formula	space group	case	method	surface energy [J/m²]
YFe2B2	I4/mmm	(104) surface	DFT (r2SCAN)	2.2
InSn₃Sb(100) surface	#74	-	r2SCAN+rVV10	0.6